6-cation-layer unsupported (010) slab of polar Pmn2_1 HfO<sub>2</sub>, Miller indices referred to a 3.4 × 5.1 × 3.8 Å cell, clean surface; r2SCAN+rVV10 (remark: not checked against measurements); surface energy (mean of both faces) 1.3 J/m2; energy relative to the bulk monoclinic (P21/c) phase 462.3 meV per cation; energy of the crystal that it was cut from relative to the bulk monoclinic (P21/c) phase 109.9 meV per cation; magnitude of the difference between its faces' vacuum levels 0.00 eV